compound & symmetry & case & theory & remark & result \\
\hline
the gas-phase reaction Ti(CH3)2Cp2 → Ti(CH3)2Cp + Cp & - & - & a collision-limit estimate on ωB97M(2)//PBE0-D3(BJ) with Lindemann falloff & not checked against measurements & log k upper limit (base 10, k in s⁻¹) at 300 °C and 100 Pa N₂ -9.2 \\
α-quartz silica & - & nearest-neighbor Oᵢ–Zr_{Si} pair, charge +2, spin 1, about C1 symmetry, nucleus: O with 2 Si at 1.61 to 1.62 Å, 2.57 Å from the atom with the most spin & HSE06 hybrid DFT & - & smallest-magnitude principal value of the ¹⁷O hyperfine tensor -0.02 MHz; principal component of A(¹⁷O) with the second-largest magnitude 0.02 MHz; ¹⁷O A-tensor eigenvalue of largest magnitude -4.17 MHz; core contribution to the ¹⁷O Fermi contact term 0.81 MHz \\
sublimation Al2(NEt2)2(tBu)2Cl2(s) → Al2(NEt2)2(tBu)2Cl2(g) & - & hypothetical molecular solid isotypic with the gallium analogue, P-1, Z(primitive) = 1 & r2SCAN+rVV10//rev-vdW-DF2 & the same calculation in rev-vdW-DF2 missed its lab check on differences between like compounds & static-lattice sublimation energy 140.8 kJ/mol; ΔH_sub(298 K) 137.9 kJ/mol \\
4H-silicon carbide & - & nearest-neighbor O_{C}–O_{C} pair, 4H polytype, 0 charge state, C site with 4 Si neighbors at 1.88–1.90 Å & r2SCAN meta-GGA & - & net atomic charge from Bader analysis for one C atom 2.8 Å from the center of the defect -2.77 e; net atomic charge from Bader analysis for one Si atom 3.2 Å from the center of the defect 2.74 e; net atomic charge from Bader analysis for one Si atom 3.3 Å from the center of the defect 2.05 e; net atomic charge from Bader analysis for one C atom 3.3 Å from the center of the defect -2.73 e; net atomic charge from Bader analysis for one Si atom 3.4 Å from the center of the defect 2.82 e; net atomic charge from Bader analysis for one C atom 3.8 Å from the center of the defect -2.69 e \\
cubic ruthenium monosilicide & Pm-3m, no. 221 & V_Ru–F complex, fluorine with 3 Si and 1 Ru in its coordination shell & r2SCAN meta-GGA & - & F Bader charge -0.91 e; volume of the F atom's Bader basin 9.0 Å^3 \\
a (110) superlattice of perovskite SrTiO3 and LaAlO3 & - & 3 and 1 cation planes in turn, stress-free, space group P21/m, pseudocubic axes a ≤ b & DFT-LDA & the same calculation in PBEsol on the r2SCAN+rVV10 structure missed its lab check & aa component of the electronic dielectric tensor 5.74; high-frequency relative permittivity ε_∞ in the b direction 5.81; high-frequency dielectric constant along c 5.80 \\
polar Pca2₁ phase of Hf₀.₅Zr₀.₅O₂ with 3.12 cat.% Lu and 3.12 cat.% Ta & - & fully relaxed Hf₁₅Zr₁₅LuTaO₆₄ supercell, one special quasi-random structure & HSE06 hybrid DFT & not checked against measurements & direction-averaged optical permittivity 4.56 \\
W (110), bare & - & reaction [S]* + HfCl4 → Cl* + [S]HfCl3* at a full inhibitor layer of 1,2-ethanedithiol (bound by ethanedithiol → C2H4* + 2 S* + H2; 2.0 per nm²), 1.48 nm² supercell, gas pressure 10 Pa & transition-state theory on r2SCAN+rVV10 & not checked against measurements; with estimated vibrations & log10(r_fwd / s⁻¹) per site at 250 °C, reverse reaction neglected 4.1 \\